Task: estimate the DFT (r2SCAN) result for a Zn atom (bonded to 5 O; to 6 O without the defect; 2.29 Å from the defect) at an O vacancy with one H 2.9 Å away (charge -1; as H on metal; the missing O was bonded to 4 Zn; the metals nearest to the vacant site are Zn at 1.5 Å, Zn at 1.6 Å, Zn at 1.8 Å, Zn at 2.3 Å and Zn at 3.2 Å) in amorphous In-Zn oxide (In:Zn = 1:2) (remark: not checked against measurements; a learned potential made the glass; it may ionize in a larger cell; metals trap two of the electrons, and in HSE06 such forms are almost never as stable as charge +1; without the cell's charged background, about 0.2 eV higher per unit of positive charge; with the core hole its sign may differ).
Answer: Zn 1s XPS binding energy shift (initial-state approximation) referenced to the mean of all Zn sites in the defect-free film 0.10 eV and initial-state Zn 1s core-level shift (CLS) from the same atom's binding energy in the pristine structure 0.14 eV